First-principles data

MACE-MPA-0 (machine-learned potential) run on PbCdK2O4 in P2/m finished: bulk modulus B = 69 GPa
HSE06 run on Al7MgBa2 in P-4m2, Ag on the Mg site (Ag_Mg), substituted fraction x = 1/4 finished: substitution energy E_sub = -0.1 eV
HSE06 run on KMnO4 in Pnma, (001) surface, 11.1 Å film finished: calculated VBM–CBM gap = 3.4 eV
PBEsol run on lithium orthoniobate (Li3NbO4) in Pmn2_1, neutral antisite Li on the Nb sublattice (Li_Nb), 32-atom supercell, referenced to the pure elements finished: defect formation energy = 12.8 eV